DFT results

Mn substituting for Al at the Σ9 (221)[1-10] symmetric tilt grain boundary in CsCl-type RuAl (one solute atom per 0.80 nm²) was studied in PBEsol (remark: not checked against measurements), where its E_seg,min (from a substitutional site in bulk RuAl, negative if bound) equals 0.07 eV.